Simulation summary

Hf5Mg [#123] by MACE-MPA-0 (machine-learned potential) => E_f 0.05 eV/atom
HfReB2 [Amm2] by DFT (PBEsol) => E_f -0.61 eV/atom
Sn2Si4GeC [#35] by r2SCAN meta-GGA => E_f 0.34 eV/atom
Ti3Ru4Cu [#47] by DFT-LDA (remark: doubtful: it includes the strain energy of another functional's geometry) => E_f -0.46 eV/atom
HfPtS3Te [#156] by SCAN (remark: doubtful: it includes the strain energy of another functional's geometry) => E_f -0.90 eV/atom
CuPdAg4 [#47] by DFT (PBEsol) => E_f 0.01 eV/atom
Mg5S2SeTe2 [#160] by DFT (PBEsol) => E_f -1.10 eV/atom
CsRb3Se2 [P-4m2] by r2SCAN meta-GGA => E_f -1.26 eV/atom
TaTi2Fe3Co3Si3 [#44] by PET-OMat-S (machine-learned potential) => E_f -0.58 eV/atom
Fr2K2OI2 [#139] by optPBE-vdW => E_f -1.57 eV/atom
BaN2 [C2/c] by WC (remark: doubtful: it includes the strain energy of another functional's geometry) => E_f -0.87 eV/atom [expt.: formation enthalpy -41 kcal/mol, or -0.593 eV/atom (298 K)]
Sn2Ge3C [Cm] by r2SCAN+SOC => E_f 0.35 eV/atom
La6Zn4AlSn [#139] by HSE06 hybrid DFT (remark: doubtful: it includes the strain energy of another functional's geometry) => E_f -0.44 eV/atom
Ag2HgZrS2TeSe [#1] by HSE06 hybrid DFT => E_f -0.62 eV/atom
NaAlSe2 [#122] by MS2 (remark: doubtful: it includes the strain energy of another functional's geometry) => E_f -1.14 eV/atom
Ca2RuPtO6 [#12] by HSE06 hybrid DFT (remark: doubtful: it includes the strain energy of another functional's geometry) => E_f -1.80 eV/atom